Simulation summary

θ-Al₂O₃, missing aluminum atom, charge -2, spin 1/2, on the Al site with 4 O at a mean 1.77 Å, about Cs symmetry, nucleus: Al with 6 O at 1.80 to 2.09 Å, part of the defect, 6.34 Å from the atom with the most spin by DD-PBE0 on HSE06 geometries → ²⁷Al nuclear quadrupole coupling constant (NQCC) -12.2 MHz, spin-up minus spin-down electron count in the atom's Voronoi cell 0.000 electrons